{"compound": "InNi2Ti2", "space_group": "No. 136", "system": "cell and coordinates from the r²SCAN meta-GGA", "method": "HSE06", "mean Fermi velocity [×10⁵ m/s]": 3.96}